First-principles data

Compound & Space group & Theory & Remark & Result \\
\hline
Ca$_{3}$Au$_{2}$Zn$_{2}$Sb$_{4}$ & P$\bar{3}$m1 & DFT (r2SCAN) & - & a 4.586 Å; unit cell dimension c 15.55 Å \\
Sr$_{2}$VInAl$_{2}$S$_{8}$ & P$\bar{4}$2m & DFT-PBEsol & doubtful: the gap is so narrow that the bands may be inverted & direction-averaged hole mass m$_{h}$ (harmonic mean) 0.997 mₑ \\